Calculated properties

Si(001)-2×1 with H background coverage around the reaction site and one Ge atom just beneath that site, reaction Cl* + H* → HCl(g) (recombinative desorption) at neighbouring atoms of two dimers in one row (Si-Cl and Si-H), lateral cell area of 2.36 nm² by rev-vdW-DF2//r²SCAN+rVV10 (remark: r2SCAN+rVV10 missed its lab check on barriers; the products lie above the transition state) => reaction barrier 2.76 eV, energetic span δE, max(Ej − Ei) with state j after state i, desorption included 3.11 eV
diamond cubic Si, Sc_Si center, most favourable atomic arrangement for each defect charge by r2SCAN meta-GGA => V_rel (q = 0) 12.9 Å³, dE_f/dε for biaxial strain in the (001) plane, tension positive, q = 0 -99 meV/%, rate of change of the formation energy with uniaxial-stress tensile strain along [110], q = 0, lowest value over orientations -51 meV/%, highest slope of formation energy vs. tensile strain among defect orientations, uniaxial stress along [110], charge 0 -42 meV/%
amorphous InGaZnO4 (cooled at 3 K/ps), O atom (bonded to 2 In and 2 Zn; 3.14 Å from the defect) at an O vacancy (charge 0; the missing O was bonded to 2 In and 1 Zn; nearest metals In at 1.8 Å, In at 1.9 Å, Zn at 2.0 Å, Ga at 3.0 Å and Zn at 3.4 Å) by LAK on r²SCAN geometries (remark: such values missed their lab check; a learned potential made the glass) => ¹⁷O C_Q 2.04 MHz
bare Cu(111) substrate, ordered monolayer of the phosphonic acid C10H6F17O3P (R-PO(OH)2 → RPO3H* + ½ H2, R = 1H,1H,2H,2H-perfluorodecyl), molecules packed at 2.6 per nm², 1 to a cell by r²SCAN+rVV10 on rev-vdW-DF2 geometries (remark: not checked against measurements) => grafting energy per molecule from the vapour onto the ungrafted surface (favourable when negative) -1.86 eV, work function of the unfunctionalized surface 4.97 eV
LaCl3(10-10), reaction La(NH3)* + NH3(g) → La(NH3)2* at a top La atom (originally bonded to 8 Cl), 1.96 nm² cell by HSE06-D3(BJ)//r²SCAN+rVV10 (remark: not checked against measurements; a state may be metastable) => reaction energy of ligand uptake -0.57 eV
hydroxylated monoclinic HfO2(-111) surface (2.3 terminal OH/nm², 2.3 bridging OH/nm²), surface Hf atom (bonded to 6 O, and to O of the adsorbate; 1.9 Å below the adsorbate-free surface's top heavy atom; one of 2 alike) beside intact adsorbed MeSO3H, at a coverage of 0.76/nm² by HSE06 ΔSCF on r²SCAN+rVV10 geometries (remark: its lab check passed, but had no case like this; its calibration, in a metal, may not carry over; at best metastable, as a reacted form is lower; less sure for a transition metal in a compound) => Hf 4f7/2 binding energy (referenced to the vacuum level of the adsorbate-free surface, calibrated to one measured line) 21.55 eV
gaseous C6H5Cl, name: chlorobenzene by r²SCAN-D4//ωB97X-D3(BJ) (remark: not checked against measurements; the ion is at best metastable) => AEA (highly stretched anion) -0.12 eV, vertical photodetachment energy of the anion (markedly stretched structure) 2.39 eV
alpha-AlF3, N_i center by DD-RSH-CAM (remark: a lower state may be missing; the guest may have taken a host atom's site; a further charge may be stable; this method missed its lab check) => lower end of the stable charge-state range -3 e